First-principles data

DFT-PBEsol predicts that Cd incorporated on the Al sublattice (site 2 of 2) in Al<sub>2</sub>B<sub>4</sub>N<sub>5</sub>As (#146) (substitution level 1/8) has a ΔE<sub>sub</sub> of 5.30 eV.
HSE06+D3 gives Bi2Se2S (C2/m) a volume of 28.1 Å³/atom.
PET-OMAD-S (machine-learned potential) gives the neutral vanadium vacancy (site 1 of 2) in vanadium niobium tantalum carbide V<sub>2</sub>NbTa<sub>2</sub>C<sub>5</sub> (#160) (40-site supercell, all Δμ = 0 relative to the elemental phases) an energy of formation of 4.98 eV.
DFT-PBEsol predicts that Pd3Ni3GeSi2 (P-62m) has a volume of 12.6 Å³/atom.
Experiment gives bulk FePd3 (Pm-3m) a band gap of 0 eV (a metal, no gap). DFT-HSE06 predicts that the (11-20) surface of FePd3 (R-3m) (8.2 Å film) has a calculated electronic band gap of 0.00 eV.
SevenNet-l3i5 (machine-learned potential) gives a neutral H interstitial defect in SnGe<sub>3</sub>Te<sub>4</sub> (#6) (32-site supercell, all Δμ = 0 relative to the elemental phases) (remark: doubtful: it includes the strain energy of another functional's geometry) an energy of formation of 0.63 eV.
DFT-PBEsol gives the neutral Pt vacancy in Ti-Pt-Pd compound Ti<sub>2</sub>Pt<sub>3</sub>Pd<sub>3</sub> (#194) (cell size N<sub>atoms</sub> = 48) a N(E) within ~0.4 eV of E<sub>F</sub> of 0.402 states/eV per atom.
DFT (LDA) gives Ge incorporated on the Al sublattice in V-Al compound V<sub>3</sub>Al (#223) (12.5% Ge substitution) a N(E) within ~0.4 eV of E<sub>F</sub> of 1.481 states/eV per atom.
vdW-DF2 gives the titanium iridium germanide Ti<sub>3</sub>Ir<sub>2</sub>Ge<sub>3</sub> (#189) (remark: doubtful: the average over energy may be far from the value at the Fermi level itself, and can even change the other way) a N(E) within ~0.4 eV of E<sub>F</sub> of 0.733 states/eV per atom.
DFT (LDA) predicts that K<sub>3</sub>H<sub>2</sub>F (#71) has a harmonic mean of the directional hole effective masses of 1.536 m_0.
SevenNet-0+D3(BJ) (machine-learned potential) predicts that the hafnium zirconium titanium sulfide Hf<sub>2</sub>ZrTi<sub>2</sub>S<sub>10</sub> (#12) has a VRH shear modulus G of 26.16 GPa, a Hill Young's modulus E<sub>H</sub> of 65.99 GPa and a Poisson's ratio from the Hill-averaged bulk and shear moduli of 0.261.
MACE-MPA-0 (machine-learned potential) gives Ca3RhIn3Ge2 (P-62m) a stiffness matrix element C44 of 42.63 GPa, a Poisson's ratio from the Hill-averaged bulk and shear moduli of 0.257, a polycrystalline longitudinal sound velocity of 4.253 km s⁻¹, a S-wave velocity of the polycrystalline material of 2.431 km s⁻¹ and a Debye temperature (elastic) of 281.9 K.